Simulation summary

We ran r2SCAN on NiCuAuZn in Pmmm and found that its volume-normalised absorption cross-section of a small spherical particle in water over 400–700 nm is 15 μm²/μm³ and its volume-normalised absorption cross-section of a small spherical particle in water over 700–1350 nm is 4.5 μm²/μm³.
We ran r2SCAN on Zr2Ta3Fe in No. 194 and found that its volume-normalised absorption cross-section of a small spherical particle in water over 400–700 nm is 13 μm²/μm³ and its volume-normalised absorption cross-section of a small spherical particle in water over 700–1350 nm is 3.6 μm²/μm³.
We ran r2SCAN on Ca3Rh2Ga4 in No. 12 and found that its volume-normalised absorption cross-section of a small spherical particle in water over 400–700 nm is 22 μm²/μm³ and its volume-normalised absorption cross-section of a small spherical particle in water over 700–1350 nm is 5.7 μm²/μm³.
We ran r2SCAN on CaPt4Au8 in No. 139 and found that its volume-normalised absorption cross-section of a small spherical particle in water over 400–700 nm is 20 μm²/μm³ and its volume-normalised absorption cross-section of a small spherical particle in water over 700–1350 nm is 5.6 μm²/μm³.
We ran r2SCAN on CoGaSn2Te in No. 123 and found that its volume-normalised absorption cross-section of a small spherical particle in water over 400–700 nm is 6.3 μm²/μm³ and its volume-normalised absorption cross-section of a small spherical particle in water over 700–1350 nm is 1.5 μm²/μm³.
We ran r2SCAN on Sc4AuGeC in Cmcm and found that its volume-normalised absorption cross-section of a small spherical particle in water over 400–700 nm is 14 μm²/μm³ and its volume-normalised absorption cross-section of a small spherical particle in water over 700–1350 nm is 5.3 μm²/μm³.
We ran r2SCAN on La3Ru2Ga3 in C2/m and found that its volume-normalised absorption cross-section of a small spherical particle in water over 400–700 nm is 15 μm²/μm³ and its volume-normalised absorption cross-section of a small spherical particle in water over 700–1350 nm is 5.5 μm²/μm³.
When W2MoCoB3 in No. 63 is calculated with r2SCAN, the volume-normalised absorption cross-section of a small spherical particle in water over 400–700 nm is 12 μm²/μm³ and the volume-normalised absorption cross-section of a small spherical particle in water over 700–1350 nm is 3.9 μm²/μm³.
When AgAlSbS4 in No. 74 is calculated with r2SCAN, the volume-normalised absorption cross-section of a small spherical particle in water over 400–700 nm is 4.4 μm²/μm³ and the volume-normalised absorption cross-section of a small spherical particle in water over 700–1350 nm is 3.3 μm²/μm³.
We ran r2SCAN on Pd9In2Sb in P4/mmm and found that its volume-normalised absorption cross-section of a small spherical particle in water over 400–700 nm is 14 μm²/μm³ and its volume-normalised absorption cross-section of a small spherical particle in water over 700–1350 nm is 3.2 μm²/μm³.
When Co5SiB2 in I4/mcm is calculated with r2SCAN, the volume-normalised absorption cross-section of a small spherical particle in water over 400–700 nm is 16 μm²/μm³ and the volume-normalised absorption cross-section of a small spherical particle in water over 700–1350 nm is 5.2 μm²/μm³.
When theta-Ni2Si in P63/mmc is calculated with r2SCAN, the volume-normalised absorption cross-section of a small spherical particle in water over 400–700 nm is 22 μm²/μm³ and the volume-normalised absorption cross-section of a small spherical particle in water over 700–1350 nm is 6.5 μm²/μm³.
We ran r2SCAN on Cu8Ga in I4/mmm and found that its volume-normalised absorption cross-section of a small spherical particle in water over 400–700 nm is 28 μm²/μm³ and its volume-normalised absorption cross-section of a small spherical particle in water over 700–1350 nm is 0.93 μm²/μm³.
We ran r2SCAN on Ta3Mo2Pt in No. 123 and found that its volume-normalised absorption cross-section of a small spherical particle in water over 400–700 nm is 11 μm²/μm³ and its volume-normalised absorption cross-section of a small spherical particle in water over 700–1350 nm is 3.2 μm²/μm³.
We ran r2SCAN on Sc2IrIn8 in No. 123 and found that its volume-normalised absorption cross-section of a small spherical particle in water over 400–700 nm is 13 μm²/μm³ and its volume-normalised absorption cross-section of a small spherical particle in water over 700–1350 nm is 4.0 μm²/μm³.
When Ba2AgAu in No. 11 is calculated with r2SCAN, the volume-normalised absorption cross-section of a small spherical particle in water over 400–700 nm is 37 μm²/μm³ and the volume-normalised absorption cross-section of a small spherical particle in water over 700–1350 nm is 7.9 μm²/μm³.
We ran r2SCAN on Sc6SnGe2Se3 in No. 12 and found that its volume-normalised absorption cross-section of a small spherical particle in water over 400–700 nm is 17 μm²/μm³ and its volume-normalised absorption cross-section of a small spherical particle in water over 700–1350 nm is 5.9 μm²/μm³.
When La4RuCu in No. 15 is calculated with r2SCAN, the volume-normalised absorption cross-section of a small spherical particle in water over 400–700 nm is 17 μm²/μm³ and the volume-normalised absorption cross-section of a small spherical particle in water over 700–1350 nm is 6.4 μm²/μm³.
When Y6C2O3N in No. 12 is calculated with r2SCAN, the volume-normalised absorption cross-section of a small spherical particle in water over 400–700 nm is 13 μm²/μm³ and the volume-normalised absorption cross-section of a small spherical particle in water over 700–1350 nm is 20 μm²/μm³.
When Y2Pd2Ga3 in No. 12 is calculated with r2SCAN, the volume-normalised absorption cross-section of a small spherical particle in water over 400–700 nm is 22 μm²/μm³ and the volume-normalised absorption cross-section of a small spherical particle in water over 700–1350 nm is 4.8 μm²/μm³.
We ran r2SCAN on NdOs2B2 in No. 70 and found that its volume-normalised absorption cross-section of a small spherical particle in water over 400–700 nm is 13 μm²/μm³ and its volume-normalised absorption cross-section of a small spherical particle in water over 700–1350 nm is 4.3 μm²/μm³.
When Mg2Pd3P2 in No. 12 is calculated with r2SCAN, the volume-normalised absorption cross-section of a small spherical particle in water over 400–700 nm is 19 μm²/μm³ and the volume-normalised absorption cross-section of a small spherical particle in water over 700–1350 nm is 6.9 μm²/μm³.
When CaPtIn5 in No. 123 is calculated with r2SCAN, the volume-normalised absorption cross-section of a small spherical particle in water over 400–700 nm is 15 μm²/μm³ and the volume-normalised absorption cross-section of a small spherical particle in water over 700–1350 nm is 3.6 μm²/μm³.
We ran r2SCAN on LaPt3B in No. 74 and found that its volume-normalised absorption cross-section of a small spherical particle in water over 400–700 nm is 15 μm²/μm³ and its volume-normalised absorption cross-section of a small spherical particle in water over 700–1350 nm is 5.2 μm²/μm³.